CaF₆KZn [Imma] by DFT (r2SCAN) -> average partial charge on potassium by Bader partitioning 0.92 e, average partial charge on calcium by Bader partitioning 1.70 e, average partial charge on zinc by Bader partitioning 1.72 e, average partial charge on fluorine by Bader partitioning -0.72 e
alpha-chromium tetrafluoride by r2SCAN+U+rVV10 -> average partial charge on chromium by Bader partitioning 2.32 e, average partial charge on fluorine by Bader partitioning -0.58 e